First-principles data

Q: What does EAM (force field) give for tetragonal Ti₈Ni₂CuAg (space group I4/mmm)?
A: The shear modulus (Hill average) is 31.21 GPa, the Young's modulus (Hill average) is 85.14 GPa, the highest zone-centre vibration of the computed cell is 293.1 cm⁻¹, the energy of mixing from Ti4NiCu and Ti4NiAg in the P4/mmm structure is 20.55 meV/atom, the Poisson's ratio (Hill average) is 0.364 and the longitudinal speed of sound in a polycrystal is 5.041 km/s.